{"formula": "Sm2MgSi2", "sg": "P4/mbm", "xc": "PBE", "shear modulus μ [GPa]": 53, "Young modulus [GPa]": 128}
{"formula": "calcium fluosilicate", "sg": "R-3", "xc": "r2SCAN", "shear modulus μ [GPa]": 20, "Young modulus [GPa]": 38}
{"formula": "Ca2NiWO6", "sg": "P2_1/c", "xc": "r2SCAN+U", "shear modulus μ [GPa]": 79, "Young modulus [GPa]": 204}
{"formula": "ZrIr", "sg": "Cmcm", "xc": "PBE", "shear modulus μ [GPa]": 64.6, "Young modulus [GPa]": 174}
{"formula": "NaCrTiO4", "sg": "P21/m", "xc": "r2SCAN+rVV10", "shear modulus μ [GPa]": 48, "Young modulus [GPa]": 122}
{"formula": "α-diplatinum silicide", "xc": "PBE", "shear modulus μ [GPa]": 68, "Young modulus [GPa]": 183}
{"formula": "Pt3Ge", "sg": "I4/mcm", "xc": "r2SCAN", "shear modulus μ [GPa]": 27, "Young modulus [GPa]": 78}
{"formula": "Sc2W3Ir3", "sg": "P4/mmm", "xc": "r2SCAN", "shear modulus μ [GPa]": 94, "Young modulus [GPa]": 247}
{"formula": "nitrate of soda", "sg": "P6_3/m", "xc": "r2SCAN", "shear modulus μ [GPa]": 11, "Young modulus [GPa]": 28, "observed": "NaNO3 (nitratine, R-3c): shear modulus = 12 GPa (single crystal, 298 K, isotropic average)"}
{"formula": "Ta2Fe", "sg": "Fddd", "xc": "PBE", "shear modulus μ [GPa]": 51, "Young modulus [GPa]": 143}
{"formula": "CsRb2As", "sg": "Fm-3m", "xc": "r2SCAN+rVV10", "shear modulus μ [GPa]": 9, "Young modulus [GPa]": 22}
{"formula": "Tl2PbSnF6", "sg": "P1", "xc": "r2SCAN+rVV10", "shear modulus μ [GPa]": 8.9, "Young modulus [GPa]": 24}
{"formula": "Y2VO4(PO4)", "sg": "I-4m2", "xc": "r2SCAN+U", "shear modulus μ [GPa]": 57, "Young modulus [GPa]": 150}
{"formula": "TbCuZn", "sg": "Pnma", "xc": "PBE", "shear modulus μ [GPa]": 17.1}
{"formula": "Au2HfCl4F2", "sg": "Fmmm", "xc": "r2SCAN+rVV10", "shear modulus μ [GPa]": 17, "Young modulus [GPa]": 42}
{"formula": "Sr2Co2NiSi5", "sg": "P4mm", "xc": "r2SCAN", "shear modulus μ [GPa]": 57, "Young modulus [GPa]": 138}
{"formula": "CsVWO6", "sg": "Imma", "xc": "r2SCAN", "shear modulus μ [GPa]": 101, "Young modulus [GPa]": 245}
{"formula": "ordered Hf0.5Zr0.5Ni", "sg": "Pmma", "xc": "r2SCAN", "shear modulus μ [GPa]": 39, "Young modulus [GPa]": 107}
{"formula": "La2Rh3Ga", "sg": "R-3m", "xc": "r2SCAN", "shear modulus μ [GPa]": 41, "Young modulus [GPa]": 110}
{"formula": "TlAl2SbO6", "sg": "C2/m", "xc": "r2SCAN+rVV10", "shear modulus μ [GPa]": 35.3, "Young modulus [GPa]": 91.8}
{"formula": "Y3Mg2CoSi3", "sg": "Amm2", "xc": "r2SCAN", "shear modulus μ [GPa]": 63, "Young modulus [GPa]": 151}
{"formula": "molybdenum", "xc": "PBE", "shear modulus μ [GPa]": 119, "Young modulus [GPa]": 310, "observed": "shear modulus = 125.6 GPa, Young's modulus = 330 GPa (annealed)"}
{"formula": "CaPdSn2", "sg": "Cmcm", "xc": "r2SCAN", "shear modulus μ [GPa]": 27, "Young modulus [GPa]": 70}
{"formula": "Ca3Al2As4", "sg": "C2/c", "xc": "r2SCAN", "shear modulus μ [GPa]": 34, "Young modulus [GPa]": 85}